RuCu2Be3 in P-3m1
functional: r2SCAN meta-GGA
net moment: 0.00 μB/atom

antimony selenoiodide in C2/m
functional: r2SCAN meta-GGA
net moment: 0.00 μB/atom

Ba₂SbO₄ in C2/m
functional: r2SCAN meta-GGA
net moment: 0.00 μB/atom

BaZn₂N₂ in I4/mcm
functional: HSE06 hybrid DFT
net moment: 0.00 μB/atom

AlTh₂TaO₈ in P2
functional: r2SCAN meta-GGA
net moment: 0.00 μB/atom

TbScTa₂O₈ in C2
functional: DFT (PBEsol)
remark: 4f moments left out
net moment: 0.00 μB/atom

Mg₃Zn₂O₅ in I4/mmm
functional: r2SCAN meta-GGA
net moment: 0.00 μB/atom

gold(I) fluoride in Cmcm
functional: r2SCAN meta-GGA
net moment: 0.00 μB/atom

Ca₂ThHfAs₄ in P2/m
functional: r²SCAN+rVV10
net moment: 0.00 μB/atom

ScTiB₂C in R3m
functional: r2SCAN meta-GGA
net moment: 0.00 μB/atom

Ca₂IBrF₂ in P4mm
functional: vdW-DF3-opt2
net moment: 0.00 μB/atom

AuIrTe4 in P2/m
functional: r²SCAN+D4
net moment: 0.00 μB/atom